Calculated properties

* ZnCl2 (CdI2 type) on HfS2 as a parallel bilayer in the eclipsed AbC AbC stacking, sites lettered from the bottom, anions in capitals, strained to a common lattice: HSE06 on r²SCAN+rVV10 geometries (remark: not checked against measurements) absolute Γ-point VBM position (referenced to the vacuum above) -6.874 eV, VBM weight on layer 1 from the bottom 100 %, VBM weight on layer 2 from the bottom 0.00 %, energy of the conduction band bottom at M with the top-side vacuum level set to zero -4.933 eV, fraction of the CBM probability density in layer 1 from the bottom 100 %, fraction of the CBM probability density in layer 2 from the bottom 0.00 %
* 2L GaSe in the parallel AbbA BccB structure, at +2% biaxial strain, sites lettered from the bottom, anions in capitals: r²SCAN+rVV10 (remark: not checked against measurements) VBM relative to the vacuum level above (at 0.14 of the way from Γ to K) -5.658 eV, VBM weight on layer 1 from the bottom 49 %, VBM weight on layer 2 from the bottom 51 %, CBM energy at the Γ point referenced to the top-surface vacuum level -4.088 eV, fraction of the CBM probability density in layer 1 from the bottom 50 %, fraction of the CBM probability density in layer 2 from the bottom 50 %
* monolayer ZrSe2 on a polar monolayer of CuBiP2Se6, √3×√3 on 1×1 cells, rotated by 30°, the polar layer strained to fit, the polar layer's dipole away from ZrSe2, which lies on its side without the Cu: optB86b-vdW (remark: not checked against measurements) VBM relative to the vacuum level above -5.734 eV, conduction band minimum relative to the top vacuum level -5.298 eV
* bilayer of GaSe-type Ga2SeTe (Se-Ga-Ga-Te from the bottom) on ZrSe2 in AbC BccB stacking, sites lettered from the bottom, anions in capitals, strained to a common lattice: optB86b-vdW (remark: not checked against measurements; rough, as the gap is nearly or fully closed) VBM relative to the vacuum level above -4.901 eV, conduction band minimum relative to the top vacuum level -4.860 eV
* a bilayer of GaSe-type GaInTe2 (Te-Ga-In-Te from the bottom) in AbbA CbbC stacking, sites lettered from the bottom, anions in capitals: HSE06 on r²SCAN+rVV10 geometries (remark: not checked against measurements) VBM relative to the vacuum level above (at 0.12 of the way from Γ to K) -5.507 eV, VBM weight on layer 1 from the bottom 42 %, VBM weight on layer 2 from the bottom 58 %, CBM energy at the Γ point referenced to the top-surface vacuum level -3.949 eV, fraction of the CBM probability density in layer 1 from the bottom 62 %, fraction of the CBM probability density in layer 2 from the bottom 38 %
* SnS2-supported HfSSe layer (Se-Hf-S upward) in AbC AcB registry, sites lettered from the bottom, anions in capitals, strained to a common lattice: LDA (remark: not checked against measurements) VBM relative to the vacuum level above -5.778 eV, conduction band minimum relative to the top vacuum level -5.390 eV
* parallel bilayer of GaSe-type AlSe on PtSe2 in AbC AbbA stacking, sites lettered from the bottom, anions in capitals, strained to a common lattice: optB86b-vdW (remark: not checked against measurements) VBM relative to the vacuum level above -5.392 eV, conduction band minimum relative to the top vacuum level -4.211 eV
* monolayer InS isostructural with GaSe, on a monolayer of polar In2S3 isostructural with α-In2Se3, 1×1 on 1×1 cells, the polar layer strained to fit, the polar layer's dipole towards GaSe-type InS, which lies on its fourfold side: r²SCAN+rVV10 (remark: not checked against measurements) VBM energy at 0.25 of the Γ→M path referenced to the vacuum level above -5.760 eV, VBM weight on layer 1 from the bottom 100 %, VBM weight on layer 2 from the bottom 0.00 %, CBM energy at the Γ point referenced to the top-surface vacuum level -4.475 eV, fraction of the CBM probability density in layer 1 from the bottom 30 %, fraction of the CBM probability density in layer 2 from the bottom 70 %
* ZrS2-supported PtSSe layer (S-Pt-Se upward) in AbC AcB registry, sites lettered from the bottom, anions in capitals, strained to a common lattice: optB86b-vdW (remark: not checked against measurements) VBM relative to the vacuum level above -5.546 eV, conduction band minimum relative to the top vacuum level -4.815 eV
* BP atop Se-W-S (bottom to top) WSSe, AbA Ca stacking, sites lettered from the bottom, anions in capitals, strained to a common lattice: rev-vdW-DF2 (remark: not checked against measurements) VBM relative to the vacuum level above -5.346 eV, conduction band minimum relative to the top vacuum level -4.374 eV
* 180°-rotated stack of CdI2-type monolayer ZnBr2 on monolayer PtSe2 with AbC BaC registry, sites lettered from the bottom, anions in capitals, strained to a common lattice: optB86b-vdW (remark: not checked against measurements) VBM relative to the vacuum level above -5.697 eV, conduction band minimum relative to the top vacuum level -4.341 eV
* an SnS-type monolayer of PbGeSSe (Ge and Se above, Pb and S below), relaxed from a polar start: r²SCAN (remark: not checked against measurements) VBM relative to the vacuum level above -5.144 eV, conduction band minimum relative to the top vacuum level -3.743 eV